Computed values

As6 Be2 Ca3 O20 Si2 Ti1 (space group No. 165) by r²SCAN → bulk modulus B0 66 GPa
Pb4SeCl6 (space group Cm) by r2SCAN+rVV10 → b-axis hole effective mass 1.8 mₑ, hole effective mass at 8° from the c axis 2.4 mₑ, hole effective mass at 8° from the normal to the bc plane 10 mₑ
Al1 Ba2 Cr1 Te5 (space group No. 36) by r2SCAN+rVV10 → number of electrons in occupied 5p states per Ba atom 6.0, centre of gravity of the occupied Ba 5p states with respect to the top of the valence band -13.22 eV, number of electrons in occupied 3p states per Al atom 1.9, number of electrons in occupied 3d states per Cr atom 4.8, centre of gravity of the occupied Cr 3d states with respect to the top of the valence band -2.14 eV, number of electrons in occupied 5s states per Te atom 1.8
Sr2RhPt3As4 (space group P-4m2) by r²SCAN → mass per unit volume 9.78 g cm⁻³